Calculated properties

- amorphous In-Zn-O with In:Zn = 1:3, O atom (bonded to 4 Zn; 3.74 Å from the defect) at an O vacancy with one H 2.1 Å away (charge -1; as H on metal; the missing O was bonded to 2 In and 2 Zn; the metals nearest to the vacant site are Zn at 1.7 Å, In at 2.0 Å, Zn at 2.3 Å, In at 2.6 Å and Zn at 2.6 Å): LAK on r2SCAN geometries (remark: such values missed their lab check; a learned potential made the glass; it may ionize in a larger cell; metals trap two of the electrons, and in HSE06 such forms are almost never as stable as charge +1) ¹⁷O quadrupole coupling C_Q (eQV_zz/h) 2.84 MHz
- amorphous In-Ga-Zn oxide (In:Ga:Zn = 2:3:1), O atom (bonded to 2 In and 2 Ga; 2.64 Å from the defect) at an O vacancy holding two H (charge +2; as one H on metal and a hydroxyl; the missing O was bonded to 2 In and 2 Ga; nearest metals Ga at 1.9 Å, Ga at 2.4 Å, In at 2.5 Å, In at 3.0 Å and In at 3.4 Å): HSE06 on r2SCAN geometries (remark: such values missed their lab check; a learned potential made the glass) ¹⁷O quadrupole coupling C_Q (eQV_zz/h) -2.95 MHz
- amorphous mixed oxide of indium, gallium and zinc in the atomic proportions 5:1:3, O atom (bonded to 1 Ga and 2 Zn; to 1 In, 1 Ga and 1 Zn without the defect; 2.71 Å from the defect) at interstitial H (charge -1; as a hydroxyl; nearest metals Zn at 2.3 Å, Zn at 2.4 Å, In at 2.5 Å, Zn at 2.7 Å and Ga at 2.8 Å): HSE06 on r2SCAN geometries (remark: such values missed their lab check; a learned potential made the glass; the structure isn't a minimum in HSE06; it may ionize in a larger cell; metals trap two of the electrons, and in HSE06 such forms are almost never as stable as charge +1; includes a lasting rearrangement of the glass) ¹⁷O quadrupole coupling C_Q (eQV_zz/h) 4.00 MHz
- amorphous mixed oxide of indium, gallium and zinc in the atomic proportions 3:1:1, O atom (bonded to 1 In, 1 Ga and 1 Zn; 3.99 Å from the defect) at interstitial H (charge +1; as a hydroxyl; nearest metals In at 2.5 Å, Ga at 2.6 Å, In at 2.7 Å, In at 2.7 Å and In at 2.7 Å): HSE06 on r2SCAN geometries (remark: such values missed their lab check; a learned potential made the glass) ¹⁷O quadrupole coupling C_Q (eQV_zz/h) 5.33 MHz
- amorphous Ga-Zn oxide (Ga:Zn = 2:1), O atom (bonded to 1 Ga and 2 Zn at 1.84 to 1.95 Å), defect-free, quenched sample 4: DFT-r2SCAN (remark: such values missed their lab check; a learned potential made the glass) ¹⁷O quadrupole coupling C_Q (eQV_zz/h) 5.31 MHz, EFG tensor asymmetry 0.54
- amorphous mixed oxide of indium, gallium and zinc in the atomic proportions 1:1:4, O atom (bonded to 2 In and 2 Zn; 2.65 Å from the defect) at an O vacancy with one H 3.6 Å away (charge -1; as H on metal; the missing O was bonded to 2 In and 2 Zn; the metals nearest to the vacant site are In at 1.8 Å, In at 2.1 Å, Zn at 2.3 Å, Zn at 2.4 Å and In at 3.5 Å): HSE06 on r2SCAN geometries (remark: such values missed their lab check; a learned potential made the glass; it may ionize in a larger cell; metals trap two of the electrons, and in HSE06 such forms are almost never as stable as charge +1) ¹⁷O quadrupole coupling C_Q (eQV_zz/h) -1.68 MHz
- amorphous mixed oxide of indium, gallium and zinc in the atomic proportions 1:3:6, O atom (bonded to 2 Ga and 2 Zn at 1.88 to 2.28 Å), quenched structure 6, no defects: DFT-r2SCAN (remark: such values missed their lab check; a learned potential made the glass) ¹⁷O quadrupole coupling C_Q (eQV_zz/h) -2.68 MHz, EFG tensor asymmetry 0.54
- amorphous In-Ga-O with In:Ga = 2:1, O atom (bonded to 3 In and 1 Ga; 3.41 Å from the defect) at an O vacancy (charge +2; the missing O was bonded to 4 In; nearest metals In at 2.3 Å, In at 2.3 Å, In at 2.5 Å, In at 2.7 Å and Ga at 3.8 Å): HSE06 on r2SCAN geometries (remark: such values missed their lab check; a learned potential made the glass) ¹⁷O quadrupole coupling C_Q (eQV_zz/h) -1.71 MHz